Simulation summary

Compound; System; Theory; Remark; Result
polar orthorhombic (Pca21) Hf0.5Zr0.5O2 with Lu on 6.25% of the cation sites and compensating vacancies on 1.56% of the O sites; (111) film at 0% biaxial strain, one quasi-random Hf15Zr15Lu2O63 cell, uniform polarization reversal with oxygen crossing the cation planes, through Pbcm; r2SCAN+rVV10; not checked against measurements; "transition-state energy for polarization switching, relative to the initial polar state 153.3 meV per formula unit; energy difference between the reversed and initial states at fixed dopant positions 3.1 meV per formula unit; spontaneous polarisation along c, taken as half the switched charge 66.5 μC/cm2; spontaneous polarization in the film thickness direction 38.7 μC/cm2"
wurtzite AlN with Be on 25% of the cation sites and Ge on 25% of the cation sites; stress-free, one quasi-random Al24Be12Ge12N48 cell, lowest unconstrained path found for polarization reversal in 48 formula units; DFT (PBEsol); not checked against measurements; transition-state energy for polarization switching, relative to the initial polar state 90.4 meV per formula unit
polar orthorhombic (Pca21) Hf0.5Zr0.5O2; (011) film at +2% biaxial strain, one quasi-random Hf16Zr16O64 cell, uniform polarization reversal with the polar and spacer layers swapping roles; HSE06 on r2SCAN+rVV10 geometries; not checked against measurements; transition-state energy for polarization switching, relative to the initial polar state 61.5 meV per formula unit
polar o-Hf0.5Zr0.5O2 with 3.12% of the cations replaced by Be and 1.56% of the O sites left vacant as compensation; (001) film at -2% biaxial strain, one quasi-random Zr16Hf15BeO63 cell, uniform polarization reversal with the polar and spacer layers swapping roles; DFT (LDA); not checked against measurements; "transition-state energy for polarization switching, relative to the initial polar state 48.0 meV per formula unit; energy difference between the reversed and initial states at fixed dopant positions 14.6 meV per formula unit; spontaneous polarisation along c, taken as half the switched charge 54.6 μC/cm2"